Sc₅HfRh₆ (space group #65) by r2SCAN -> elastic constant (C11) 224 GPa, elastic constant (C12) 105 GPa, elastic constant (C13) 136 GPa, elastic constant (C22) 223 GPa, elastic constant (C23) 137 GPa, elastic constant (C33) 202 GPa
CaCrAs2 (space group R-3m) by r2SCAN -> elastic constant (C11) 116 GPa, elastic constant (C12) 38.1 GPa, elastic constant (C13) 58.1 GPa, elastic constant (C33) 97.9 GPa, elastic constant (C44) 48.1 GPa, elastic constant (C14) 29.0 GPa
Li₄BiGaO₆ (space group #5) by r²SCAN with spin–orbit coupling -> valence spin splitting 3 meV, conduction spin splitting 0.00 meV
C₆H₃Ag₂ClO₄S (space group #14) by r²SCAN+rVV10 -> electrons per atom (filled shells, Ag 4d) 9.9, band centre from the valence band top (filled shells, Ag 4d) -2.29 eV, electrons per atom (filled shells, H 1s) 0.7, band centre from the valence band top (filled shells, H 1s) -6.41 eV, electrons per atom (filled shells, C 2p) 2.6, band centre from the valence band top (filled shells, C 2p) -5.37 eV